## monoclinic H4O2Pb2SSe (space group Pc)
r²SCAN+rVV10 results
cell volume per atom: 16.9 Å³ per atom

## monoclinic BGeLiS4 (space group C2)
PBEsol results
remark: doubtful
electron band mass: 1.26 mₑ

## monoclinic ordered Sn0.375Ge0.4375Si0.1875 (space group Pm)
SevenNet-l3i5 (machine-learned potential) results
formation energy: 0.07 eV atom⁻¹

## cubic AlMn6Pt (space group Pm-3)
r²SCAN results
crystal density: 7.537 g/cc
mean nearest-neighbour distance: 2.540 Å
unit cell dimension a: 4.954 Å
mean Mn-site bond distance (CN = 14): 2.878 Å

## orthorhombic Mg2O5Te (space group Cmcm)
PBEsol results
median optical excitation energy: 9.278 eV

## monoclinic Fe2Ge4La3 (space group C2/m), +1.2% shear strain between [100] and [010]
MACE-MPA-0 (machine-learned potential) results
strain energy per atom: 0.459 meV per atom
shearing stress: 0.558 GPa

## orthorhombic AgClRb2 (space group Cmcm)
LDA results
calculated band gap: 0.00 eV

## tetragonal Nb12Ta2Ti (space group I4/m), -2.25% uniaxial strain along [001]
PET-MAD-S 1.6 (machine-learned potential) results
strain energy per atom: 2.005 meV per atom
σ_uniaxial (tensile > 0): -1.622 GPa

## tetragonal ordered Cd0.8Mg0.2Se (space group I-4)
HSE06 results
cell volume per atom: 28.4 Å³ per atom

## Hf2Ga3 (space group Cmcm)
LDA results
remark: doubtful: it includes the strain energy of another functional's geometry
formation energy: -0.47 eV atom⁻¹

## tetragonal AlCu2GaSe4 (space group I-4)
r²SCAN results
calculated lowest direct bandgap: 0.989 eV

## trigonal CoH6NaRb2 (space group P-3m1)
SevenNet-0 (machine-learned potential) results
wavenumber of the lowest-lying optical phonon at the Brillouin zone centre (negative if imaginary): -291.1 cm^-1

## β′-RuTa, -0.5% biaxial strain in the (100) plane
WC results
density of electronic states g(E) within roughly 0.2 eV on either side of the Fermi level: 1.007 states/eV per atom
⟨v_F⟩: 4.791 10⁵ m/s

## orthorhombic Cu2SnTe3 (space group Imm2), +1.5% biaxial strain in the (010) plane
HISS results
strain energy per atom: 4.056 meV per atom
mean biaxial stress (tension positive): 1.474 GPa

## rhombohedral AlAsIn4Sb4 (space group R3m)
MACE-MPA-0 (machine-learned potential) results
bulk modulus B_0: 44 GPa

## B1 scandium monoselenide, -3% biaxial strain in the (111) plane
SevenNet-0 (machine-learned potential) results
strain energy per atom: 8.129 meV per atom
mean biaxial stress (tension positive): -2.226 GPa